optB88-vdW gives Sn2PbCdSeTe3 (space group Pmmm) (remark: doubtful: it includes the strain energy of another functional's geometry) a ΔE_mix vs. Pmmm Pb3CdSeTe3 and Pmmm Sn3CdSeTe3 of -2.318 meV atom⁻¹.